We ran rev-vdW-DF2 on the reaction Ir(cyclo[CH2CHCHCHCHCH])(EtCp)* → Ir(EtCp)* + cyclo[CH2CHCHCHCHCH]* on Ir(211) (remark: close to its periodic image, so may depend on the cell's size; an earlier saddle may be higher) and found that its r(Ir···C) of the scissile bond in the transition structure is 3.23 Å, its rigid-slab imaginary frequency at the first-order saddle point, given as a positive number is 107 1/cm, its net Bader charge of the adsorbate at the transition state is -0.13 e and its zero-point energy contribution to the forward activation barrier is -0.01 eV.